First-principles data

| compound | case | theory | QTAIM (Bader) charge of the reacting Cu atom at the transition state [e] | QTAIM (Bader) charge of the reacting Si atom at the transition state [e] | QTAIM (Bader) charge of the reacting H atom at the transition state [e] |
|---|---|---|---|---|---|
| bare Cu(111) | reaction SiHMe3 → SiMe3* + H* (dissociative adsorption), 0.88 nm² cell | r2SCAN+rVV10 | -0.01 | 2.60 | -0.45 |